| formula | system | theory | remark | net spin moment, q = -1 [μ_B] | d_min of the H atom (bond to Si, q = -1) [Å] | atomic charge of H in the intrinsic atomic orbital basis, charge state -1 [e] |
|---|---|---|---|---|---|---|
| an O vacancy with added H near the interface of HfO2/SiO2 on Si(001) (model 2) | 2.6 Å into the amorphous SiO2 from interface 1, the upper (001) face of Si against SiO2 | HSE06 hybrid DFT | one site in one model | 0.00 | 1.467 | -0.18 |